Simulation summary

(001)-oriented Ag₄Zr surface in Immm, no. 71, 21.8 Å thick film; HISS (remark: doubtful: it includes the strain energy of another functional's geometry); surface energy: 0.83 J/m2
RbCa2Cl5 in Immm, (100) surface, 10.5 Å film; HSE06; surface energy: 0.27 J/m2
(100)-oriented Ca₂Sr₃Ba₄ surface in C2/m, no. 12, 9.0 Å thick film; HSE06 (remark: doubtful: it includes the strain energy of another functional's geometry); surface energy: 0.38 J/m2
(110)-oriented MgBaH₄ surface in Cmcm, no. 63, 3.9 Å thick film; PET-OMAD-S (machine-learned potential); surface energy: 0.53 J/m2